DFT results

Crystal  Space group  Theory  Remark  Maximum zone-center phonon frequency (no LO-TO splitting) [cm^-1]
Ti-Rh-Ag-Al compound TiRhAgAl  I$\bar{4}$m2, No. 119  HSE12s  without LO-TO splitting  320